{"formula": "MnCo3N", "sg": "Pm-3m", "xc": "r²SCAN", "theoretical band-gap energy [eV]": 0.0}
{"formula": "B-type Sc2O3", "sg": "C2/m", "xc": "HSE06", "theoretical band-gap energy [eV]": 5.2, "lab value": "Sc2O3 (cubic, Ia-3): band gap = 6.0 eV"}
{"formula": "AcNp2O8", "sg": "C2/m", "xc": "HSE06", "theoretical band-gap energy [eV]": 0.4}
{"formula": "InTiF4", "sg": "C2/c", "xc": "HSE06", "theoretical band-gap energy [eV]": 3.0}
{"formula": "Cs3B6H12Se4Br", "sg": "P6_3mc", "xc": "HSE06", "theoretical band-gap energy [eV]": 5.6}
{"formula": "Ag2Ni3F8", "sg": "C2/m", "xc": "HSE06", "theoretical band-gap energy [eV]": 4.1}
{"formula": "C16H16N2O4", "sg": "P-1", "xc": "r2SCAN+rVV10", "theoretical band-gap energy [eV]": 3.1}
{"formula": "K2ThIrO6", "sg": "Fm-3m", "xc": "HSE06", "theoretical band-gap energy [eV]": 1.3}